Calculated properties

Compound; Case; Functional; Remark; Molecular E_ads, negative for exothermic adsorption [eV]
bare Cu(111); "SiH3(NSi2H6) adsorbed on a full inhibitor layer of aniline (bound by aniline → C6H6N* + ½ H2; 5.4 per nm²), less one molecule per cell,, 1.48 nm² cell"; optB88-vdW//r2SCAN+rVV10; not checked against measurements; -0.51
clean tungsten (110) surface; "WF6 adsorbed on a full inhibitor layer of bis(dimethylamino)dimethylsilane (bound by SiMe2(NMe2)2 → SiC4H12N* + C2H6N*; 1.3 per nm²), less one molecule per cell,, lateral cell area: 1.48 nm²"; optB88-vdW//r2SCAN+rVV10; not checked against measurements; -2.48
clean ruthenium (0001) surface; "bis(hexafluoroacetylacetonato)copper adsorbed on a full inhibitor layer of aniline (bound by aniline → C6H6N* + ½ H2; 1.9 per nm²), lateral cell area: 1.57 nm²"; optB88-vdW//r2SCAN+rVV10; not checked against measurements; -2.42
amorphous HfO2 surface bearing 6.7 OH groups per nm²; "H2O adsorbed on a full inhibitor layer of 1-octanethiol (bound by OctSH + OH* → C8H17S* + H2O; 4.2 per nm²), lateral cell area: 1.19 nm²"; ωB97M-V//r2SCAN+rVV10; "r2SCAN+rVV10 missed its lab check on layers' densities and losses; one patch of a glass that a learned potential made"; -1.16
amorphous MoO3 with 4.1 OH per nm² (a model of molybdenum's native oxide); "tricarbonyl(trimethylenemethane)ruthenium adsorbed on a full inhibitor layer of ethanol (bound by EtOH + OH* → C2H5O* + H2O; 3.4 per nm²), less one molecule per cell,, 1.46 nm² cell"; HSE06-D3(BJ)//r2SCAN+rVV10; "not checked against measurements; one patch of a glass that a learned potential made"; -0.79
methyl-functionalized amorphous SiO2 (model of SiOCH) with 2.8 Si-CH3/nm² and 1.4 OH/nm²; bis(N,N'-diisopropylacetamidinato)manganese adsorbed, lateral cell area: 1.45 nm²; rev-vdW-DF2//r2SCAN+rVV10; "not checked against measurements; one patch of a glass that a learned potential made; the slab may have a lower form"; -1.04
amorphous Si3N4 surface with 4.3 NH2 nm⁻² and 4.3 NH nm⁻²; tris(acetylacetonato)iridium adsorbed, lateral cell area: 2.33 nm²; optB88-vdW//r2SCAN+rVV10; "not checked against measurements; one patch of a glass that a learned potential made; the slab has a lower form"; -1.22
clean molybdenum (110) surface; "H2 adsorbed on a full inhibitor layer of C6H6 (bound by C6H6 → C6H5* + ½ H2; 2.6 per nm²), lateral cell area: 1.54 nm²"; r2SCAN+rVV10; this method missed its lab check on layers' densities and losses; -0.09
bare TiN(100); "H2 adsorbed on a full inhibitor layer of 1,2,4-triazole (bound by triazole → C2H2N3* + ½ H2; 5.6 per nm²), 1.78 nm² cell"; RPBE//r2SCAN+rVV10; r2SCAN+rVV10 missed its lab check on layers' densities and losses; 0.03
disordered RuO2 layer on Ru(0001), with 3.8 OH per nm² (a model of ruthenium's native oxide); bis(cyclopentadienyl)ruthenium adsorbed, 1.57 nm² cell; r2SCAN+rVV10; "not checked against measurements; one patch of a glass that a learned potential made"; -1.12
amorphous Al2O3 with 7.2 OH per nm²; "MoCl5 adsorbed on a full inhibitor layer of benzoic acid (bound by PhCOOH + OH* → C7H5O2* + H2O; 4.5 per nm²), less one molecule per cell,, 1.11 nm² cell"; rev-vdW-DF2//r2SCAN+rVV10; "not checked against measurements; one patch of a glass that a learned potential made; the slab has a lower form"; -0.69